Formula & Symmetry & Theory & Density [g/cc] & Mean NN distance [Å] & a-axis length [Å] & Length of lattice vector c [Å] & avg. NN distance at the Ga site (6 neighbors) [Å] \\
\hline
GeGa2Sb2Te7 & P-3m1, #164 & rev-vdW-DF2 & 6.426 & 2.925 & 4.186 & 22.97 & 2.907 \\